Calculated properties

Ge₄SeS₃, nanosheet by optB86b-vdW (remark: doubtful: it includes the strain energy of another functional's geometry) → mixing energy relative to isostructural GeSe and GeS sheets 5.769 meV atom⁻¹